First-principles data

compound; space group; system; method; remark; result; expt.
AuSbSe₂; C2/m; -; RPBE+D3; -; DOS(EF) 0.244 states/eV per atom; -
AlTaSe2Te2; -; sheet; optB88-vdW; -; electronic density of states near the Fermi level (within about 0.2 eV) 0.274 states/eV per atom; -
PbAg₂GeTe₄; Ama2; (001) biaxial strain, ε = -2.4%; TPSS; -; electron effective mass m* 0.43 m_e; -
trigonal Ge₂Sb₂Te₅; -; -; rVV10; -; formation enthalpy -0.11 eV per atom; formation enthalpy = -96.16 kJ/mol (layered tetradymite-like, 298 K, silver-saturated, extrapolated from 455-505 K, EMF of galvanic cells)
AlGaN₂; Pm; ε_biax = +1.5% in the (100) plane, all other strains zero; PBEsol; -; "strain energy 7.609 meV atom⁻¹; ⟨σ∥⟩ (tension positive) 8.994 GPa"; -
Ti2PdZn; P4/mmm; +2% biaxial strain in the (001) plane; rSCAN; -; mean atomic volume 15.6 A^3/atom; -
AlVNa₂O₄; C2/m; magnetic moments reversed on every other (110) plane; HSE03; -; net spin moment 0.00 μB per atom; -
MoO₂Br₂; Cc; applied [001]–[010] shear of +1.5%; HSE06@PBE; -; calculated VBM–CBM gap 2.31 eV; -
TaYO₄; P4̄m2; -; HSE06@PBE; -; calculated VBM–CBM gap 4.37 eV; TaYO4 (phase not stated): optical gap = 5.1 eV (undoped, absorption and luminescence spectra)
AgCu₂Ti₃; Pmmn; -; r2SCAN; -; electronic density of states near the Fermi level (within about 0.4 eV) 0.556 states/eV per atom; -
CoPtFe₆; P4/mmm; (110) biaxial strain, ε = -1.5%; MACE-MPA-0 (machine-learned potential); -; "strain energy 3.491 meV atom⁻¹; ⟨σ∥⟩ (tension positive) -2.893 GPa"; -
MoTaN; P4/nmm; -; r2SCAN; doubtful: it includes the strain energy of another functional's geometry; formation enthalpy -0.89 eV per atom; -